{"compound": "CdGa4As4S(11-20) surface", "space_group": "R3m", "system": "6.0-Å-thick slab", "method": "r2SCAN", "γ_surf [J m⁻²]": 0.7}
{"compound": "Al2Ni(11-20) surface", "space_group": "P-3m1", "system": "7.0-Å-thick slab", "method": "MACE-MPA-0 (machine-learned potential)", "γ_surf [J m⁻²]": 1.3}